Ir2SOCl2 (Pm)
functional: LDA
remark: doubtful: the cell and its end members may not have kept one structure
energy relative to the composition-weighted average of IrSCl and IrOCl in their P3m1 forms: 12.75 meV/atom